First-principles data

CaP6 (Pm-3m)
functional: r2SCAN
density: 1.956 g/cm³
mean distance to the nearest neighbour: 2.317 Å
lattice constant a: 5.767 Å
mean distance from the P site to its 5 nearest neighbours: 2.530 Å

ZrTi₃Ni₄Sn₄ (P4̄3m)
functional: PBEsol
calculated band gap: 0.45 eV

In₄P₃Sb (P4̄3m)
functional: PBEsol
formation energy: -0.13 eV/atom

Sc4As3P (Pm-3m)
functional: PBEsol
bulk modulus: 96 GPa